[PBE] Ca3Hg2 (P4/mbm): volume per atom = 31 Å³/atom
[PBE] Ru3PtPdSi5 (P4mm): ΔEf = -0.5 eV/atom
[MACE-MPA-0+D3(BJ) (machine-learned potential)] Ga2TeSe (P3m1), +2.4% biaxial strain in the (0001) plane: strain energy = 8.076 meV per atom, average in-plane normal stress (+ tensile, − compressive) = 1.963 GPa
[PBEsol] Mn2AlBi3 (P-6m2), under an applied pressure of 9 GPa: unit cell dimension a = 4.330 angstrom, lattice parameter c = 7.651 angstrom, ρ_calc = 10.21 g/cc, average nearest-neighbour interatomic distance = 2.625 angstrom, first-shell ⟨d⟩ at the Bi site = 2.968 angstrom
[GW (G0W0@PBE)] MoSSe (P-6m2), under an applied pressure of 1 GPa: calculated smallest direct gap = 1.411 eV
[PET-OMat-S (machine-learned potential)] LiZn3 (P63/mmc): volume per atom = 14 Å³/atom
[PBEsol] Y3CdAlS7 (P63), +0.75% biaxial strain in the (0001) plane: conduction-band effective mass = 0.55 m_e
[PBE+D3(BJ)] Lu2S2Se (P-3m1) (remark: doubtful): ΔEf = -1.6 eV/atom
[PBEsol] SnHfO4 (Cmmm): calculated energy band gap = 2.3 eV
[LDA] RuCo (Pm-3m): density of electronic states g(E) within roughly 0.2 eV on either side of the Fermi level = 1.899 states/eV per atom, avg. Fermi velocity vF = 2.905 10⁵ m/s, spin polarization near the Fermi level = -53.53 %, largest on-site spin moment = 1.270 μ_B
[revPBE] BC2P (Pmm2): directionally averaged hole effective mass (harmonic mean) = 0.247 m_e
[PBE] ordered InAs0.5Sb0.5 (R-3m), +2% biaxial (10-10) strain at constant perpendicular cell length: average nearest-neighbour interatomic distance = 2.945 angstrom, distance from indium to the closest atom in its first coordination shell = 2.883 angstrom, longest In bond length in the first coordination shell = 3.159 angstrom
[AM05] ordered AlP0.5As0.5 (Pmn21): calculated smallest direct gap = 1.354 eV
[r2SCAN] Y3InAlN5 (Cm): ρ_calc = 5.942 g/cc, average nearest-neighbour interatomic distance = 2.145 angstrom, unit cell dimension a = 10.33 angstrom, cell length b = 4.774 angstrom, lattice parameter c = 7.194 angstrom, angle β between the conventional lattice vectors a and c = 131.1 degrees
[PBE+D3(BJ)] VHfTaSe6 (P3m1): total magnetic moment per atom = 0.1 Bohr magnetons per atom
[LDA] LuCu4Al8 (I4/mmm), -0.5% isotropic strain within the (001) plane: density of electronic states g(E) within roughly 0.4 eV on either side of the Fermi level = 0.265 states/eV per atom
[PET-MAD-S 1.6 (machine-learned potential)] ordered In0.5Ga0.5N (P3m1), under an applied pressure of 6 GPa (remark: without LO-TO splitting): highest-frequency Γ mode without LO–TO splitting = 691 cm-1
[rVV10] PbSn3O4, sheet (remark: doubtful): EA = 2.9 eV
[r2SCAN] Cd2PdIn (F-43m), same cell size and shape as Mg2PdIn: density of electronic states g(E) within roughly 0.2 eV on either side of the Fermi level = 0.210 states/eV per atom, avg. Fermi velocity vF = 13.95 10⁵ m/s
[HSE06@PBE] hexagonal lithium zinc antimonide, under an applied pressure of 6 GPa: calculated energy band gap = 0.9 eV
[PBEsol] Nb3Mo3C4 (P4mm), under an applied pressure of 5 GPa: calculated energy band gap = 0.0 eV
[PBE+U] LiZnCrF6 (P-31c): ΔEf = -2.9 eV/atom
[PBE] GeC7 (P-43m) (remark: without LO-TO splitting): highest-frequency Γ mode without LO–TO splitting = 1190 cm-1
[PBEsol] ordered SnCdSe0.5Te1.5 (Pmm2): density of electronic states g(E) within roughly 0.2 eV on either side of the Fermi level = 0.203 states/eV per atom